DFT results

crystal	space group	system	functional	magnetic moment per atom [μ_B/atom]
Fe5Si	P-3m1	(10-10) surface, 10.2 Å film	r²SCAN	2.06
TiFe2Al5	I4/mmm	(100)-oriented surface, film 3.9 angstroms in thickness	HSE	0.77
TaMo2C	-	(11-20) film, about 8 Å thick (on the ordered crystal's own axes), with V for the outermost Mo	HSE	0.28
GdNdO2	R-3m	-	GGA-PBEsol	2.63